First-principles data

cyclic adsorbate cyclo[CH2CHCHCHCHCH] on a Rh(211) slab by rev-vdW-DF2 => closest C(ads)–Rh(surf) contact 2.14 angstrom, maximum C-C bond length within the adsorbate 1.52 angstrom